| Compound | Symmetry | Method | Bulk modulus B [GPa] |
|---|---|---|---|
| Pt2B | Pa-3 | r²SCAN | 259 |
| monoclinic BeSnAsP | Cc, monoclinic | r²SCAN | 73 |